Calculated properties

monoclinic Fe2Pd8Al (C2/m), (100) surface, 13.2 Å thick by DFT-PBEsol => density of states within about 0.2 eV of the Fermi level 0.687 states/eV per atom, spin polarisation near the Fermi level -50.07 %, largest spin moment on one atom 3.350 μB
VMoP2 (P-3m1), (10-10) surface, 8.1 Å film by DFT-PBEsol => density of states within about 0.2 eV of the Fermi level 0.728 states/eV per atom
Mg2Hf2Pt3 (R-3m), (10-11) surface, 3.9 Å film by DFT-r2SCAN => density of states within about 0.2 eV of the Fermi level 0.350 states/eV per atom
rhombohedral YRh4Ga2Al (R-3m), (10-10) surface, 5.0 Å thick by DFT-r2SCAN => density of states within about 0.2 eV of the Fermi level 0.565 states/eV per atom
tetragonal Ru2NiAl2 (I4mm), (110) surface, 8.3 Å thick by optB86b-vdW => density of states within about 0.2 eV of the Fermi level 0.992 states/eV per atom
hexagonal Au2Sb (P6_3/mmc), (0001) surface, 4.3 Å thick by DFT-HSE06 (remark: doubtful) => density of states within about 0.2 eV of the Fermi level 0.547 states/eV per atom
Pt5In, (010) thin film, ≈8-Å-thick layer, film plane {110} in the underlying cubic frame by WC => density of states within about 0.2 eV of the Fermi level 1.241 states/eV per atom
tetragonal LiUN2 (I4_1/amd), (001) surface, 13.8 Å thick by PBEsol+SOC (remark: doubtful) => density of states within about 0.2 eV of the Fermi level 1.232 states/eV per atom, largest spin moment on one atom 0.786 μB, largest orbital moment on one atom, in size 0.874 μB
tetragonal Pt5Cu (P4/mmm), (110) surface, 3.9 Å thick by DFT (LDA) (remark: doubtful) => density of states within about 0.2 eV of the Fermi level 1.586 states/eV per atom
CeSi2 (I41/amd), (110) surface, 10.0 Å film by DFT-HSE06 => density of states within about 0.2 eV of the Fermi level 0.699 states/eV per atom
rhombohedral Fe (R-3m), (0001) surface, 13.5 Å thick by DFT-r2SCAN => density of states within about 0.2 eV of the Fermi level 1.372 states/eV per atom
orthorhombic Hf3SiN (Cmcm) by v2-sregTM => density of states within about 0.2 eV of the Fermi level 0.390 states/eV per atom
Rh5Pt4 (I4/mmm), (001) surface, 7.7 Å film by MS1 => density of states within about 0.2 eV of the Fermi level 1.571 states/eV per atom
trigonal La2Au6Al (P-3m1) by DFT-PBEsol => density of states within about 0.2 eV of the Fermi level 0.445 states/eV per atom, shear modulus (Hill average) 24.70 GPa, Young's modulus (Hill average) 68.81 GPa, elastic constant C11 132.1 GPa, elastic constant C12 80.82 GPa, elastic constant C13 100.2 GPa
Ta3Ni2 (I4/mmm) by DFT (LDA) => density of states within about 0.2 eV of the Fermi level 0.764 states/eV per atom
hexagonal NbTe2 (P-6m2), 2D form, 1 ML by r2SCAN+D3(BJ) => density of states within about 0.2 eV of the Fermi level 0.976 states/eV per atom